Simulation summary

| compound | case | functional | remark | ¹⁷O quadrupolar coupling constant C_Q [MHz] |
|---|---|---|---|---|
| amorphous InGaZnO4 of low density (5.24 g/cm³) | O atom (bonded to 1 In and 2 Zn; 3.32 Å from the defect) at interstitial H (charge +1; as a hydroxyl; nearest metals Zn at 2.5 Å, Zn at 2.6 Å, Zn at 2.6 Å, In at 2.7 Å and In at 3.2 Å) | LAK on r2SCAN geometries | such values missed their lab check; a learned potential made the glass; includes a lasting rearrangement of the glass | 4.56 |